DFT results

An ordered monolayer of the amine C6H7N (R-NH2 → RNH2*, R = phenyl) on bare Pd(111) (4.36 molecules per nm², 2 per cell) was studied in optB88-vdW on rev-vdW-DF2 geometries (remark: this kind of calculation missed its lab check; r2SCAN+rVV10's magnetism here may be an artefact; such changes were mostly too negative; noisy by about 0.05 eV; not every molecule is bonded to the surface), where its ΔΦ equals -1.74 eV. Within r²SCAN+rVV10 on rev-vdW-DF2 geometries, an ordered monolayer of the carboxylic acid C3H6O2 (R-COOH → RCOO* + H*, R = ethyl, H* on a surface anion) on bare wurtzite ZnO(10-10) (2.98 molecules per nm², 1 per cell) (remark: this kind of calculation missed its lab check; such changes were mostly too negative) is found to have a ΔWF upon coating (vacuum-level offset, band bending not included) of -1.10 eV. An ordered monolayer of the silanetriol C6H3F5O3Si (O-H* + R-Si(OH)3 → O-Si(OH)2R* + H2O, R = pentafluorophenyl) on α-quartz SiO$_{2}$(0001) with a surface concentration of geminal silanols of 9.7 × 10¹⁴ cm⁻² (areal density 2.44 nm⁻², 1-molecule supercell) was studied in r²SCAN+rVV10 on rev-vdW-DF2 geometries (remark: this kind of calculation missed its lab check; such changes were mostly too negative; the silanes aren't cross-linked), where its ΔWF upon coating (vacuum-level offset, band bending not included) equals 0.09 eV. An ordered monolayer of the sulfonic acid C6H6O3S (R-SO3H → RSO3* + H*, R = phenyl, H* on a surface anion) on clean GaN(10$\bar{1}$0) surface (areal density 3.04 nm⁻², 1-molecule supercell) was studied in rev-vdW-DF2 (remark: this kind of calculation missed its lab check; such changes were mostly too negative), where its ΔWF upon coating (vacuum-level offset, band bending not included) equals -1.23 eV.